Crystal; Space group; Case; Theory; Remark; Result
HfO2; Pca21; Br on O's site; the study of a defect in HSE06 (with r2SCAN's lattice and size correction); -; "EC − ED (HSE06) 0.87 eV; HSE06 defect acceptor level above the VBM 5.21 eV; deepest defect energy level above the VBM or below the CBM, whichever is closer (DFT-HSE06) 0.87 eV"
Bi2 O4 Sr1; C2/m; In_Sr center; the study of a defect in HSE06 (with r2SCAN+rVV10's lattice and size correction); -; "EC − ED (HSE06) 0.33 eV; HSE06 defect acceptor level above the VBM 3.45 eV; deepest defect energy level above the VBM or below the CBM, whichever is closer (DFT-HSE06) 0.33 eV"
As1 Be2 P3 Sn2; C2; Se_P center; a hydrogen-like model (on r2SCAN's band mass); a hydrogen-like estimate; "EC − ED (HSE06) 0.03 eV; deepest defect energy level above the VBM or below the CBM, whichever is closer (DFT-HSE06) 0.03 eV"
ordered Cd₀.₈₇₅Zn₀.₁₂₅Te; F4̄3m; Ge_Te center; the study of a defect in HSE06 (with r2SCAN+rVV10's lattice and size correction); -; "EC − ED (HSE06) 1.35 eV; HSE06 defect acceptor level above the VBM 0.75 eV; deepest defect energy level above the VBM or below the CBM, whichever is closer (DFT-HSE06) 0.75 eV"